Calculations on the (100) LiP5 surface [Pna2_1] (d_slab = 15.7 Å) with DFT (PBE) yield a specific surface energy of 0.64 J m⁻².